First-principles data

Compound; Case; Method; Remark; Result
amorphous GeSe2; reaction Se-Se + CH3OH → Se-OCH3 + H-Se of one molecule with one Se-Se bond, at one 2.35 Å bond picked as typical, with the attacked Se bonded to 1 Se and 1 Ge, and the leaving Se to 1 Se and 1 Ge at an angle of 100° to the bond; r2SCAN+rVV10; "a learned potential made the glass; the highest of 2 saddles"; calculated electronic gap of the cell at k = 0 in the transition state (TS) 1.20 eV
ZnSnO₃ with an amorphous structure; reaction Zn-O + NH3 → Zn-NH2 + H-O of one molecule with one Zn-O bond, site: one bond selected for low TS energy, length: 2.01 Å, attacked Zn neighbours: 4 O, leaving O neighbours: 2 Sn + 1 Zn, angles to the bond at O: 98°, 132°; r2SCAN+rVV10; a learned potential made the glass; "calculated Γ-point band gap of the cell before the molecule is introduced 1.22 eV; calculated cell bandgap at the Γ point with the molecule adjacent, prior to reaction 1.25 eV; calculated Eg (supercell, Γ, product state) 1.14 eV"
HfSiO₄ with an amorphous structure; reaction Si-O + CH3OH → Si-OCH3 + H-O of one molecule with one Si-O bond, attack on the Si of an SiO4 unit at one 1.6 Å bond chosen for a low saddle point, leaving O shared by 2 Si with a bridging angle of 130°; r2SCAN+rVV10; "a learned potential made the glass; the molecule splits at another bond first; the attacked bond doesn't fully break"; calculated Eg (supercell, Γ, product state) 4.90 eV
hydrogenated amorphous silicon carbonitride (SiCN:H) with 21% H (modelled as Si46N32C26H28); reaction Si-N + H2 → Si-H + H-N of one molecule with one Si-N bond, at one 1.94 Å bond picked for a low transition state, with the attacked Si bonded to 2 N and 2 C, and the leaving N to 3 Si at angles of 103° and 144° to the bond; PBE0-D3(BJ) on r2SCAN+rVV10 geometries; "the glass is a bond-switching model; this glass's gap and easiest reactions may be those of defects"; "calculated Γ-point band gap of the cell before the molecule is introduced 3.19 eV; calculated cell bandgap at the Γ point with the molecule adjacent, prior to reaction 3.07 eV; calculated electronic gap of the cell at k = 0 in the transition state (TS) 3.16 eV; calculated Eg (supercell, Γ, product state) 3.27 eV"
H-containing amorphous SiOCN (11 at.% H, simulated as Si₄₀O₄₀N₁₈C₁₀H₁₄); reaction Si-N + CH3OH → Si-OCH3 + H-N of one molecule with one Si-N bond, single representative site, bond length 1.78 Å, nearest neighbors 1 O, 2 N and 1 C for the attacked Si and 3 Si for the leaving N, Si–N–Si angles of 109° and 126° with the breaking bond; PBE0-D3(BJ) on r2SCAN+rVV10 geometries; "the glass is a bond-switching model; the attacked bond doesn't fully break"; calculated Eg (supercell, Γ, product state) 6.05 eV
InGaZnO₄ with an amorphous structure; reaction Zn-O + H2 → Zn-H + H-O of one molecule with one Zn-O bond, attack at Zn in 5-fold O coordination, breaking a typical 2.05 Å bond to O, which has 2 In and 2 Zn nearest neighbors and bond angles of 94°, 101° and 118° with that bond; PBE0-D3(BJ) on r2SCAN+rVV10 geometries; a learned potential made the glass; "calculated Γ-point band gap of the cell before the molecule is introduced 3.34 eV; calculated cell bandgap at the Γ point with the molecule adjacent, prior to reaction 3.40 eV"
Si₂N₂O with an amorphous structure; reaction Si-N + CH3OH → Si-OCH3 + H-N of one molecule with one Si-N bond, one site chosen for a low TS energy: bond length 1.73 Å, Si under attack bound to 1 O and 3 N, departing N bound to 3 Si at 93° and 156° from the bond; r2SCAN+rVV10; "a learned potential made the glass; the attacked bond doesn't fully break"; calculated Eg (supercell, Γ, product state) 3.34 eV
amorphous SrTiO3; reaction Sr-O + NH3 → Sr-NH2 + H-O of one molecule with one Sr-O bond, at one 2.41 Å bond picked for a low transition state, with the attacked Sr bonded to 7 O, and the leaving O to 2 Ti and 1 Sr at angles of 106° and 159° to the bond; PBE0-D3(BJ) on r2SCAN+rVV10 geometries; a learned potential made the glass; "calculated Γ-point band gap of the cell before the molecule is introduced 5.65 eV; calculated cell bandgap at the Γ point with the molecule adjacent, prior to reaction 5.52 eV"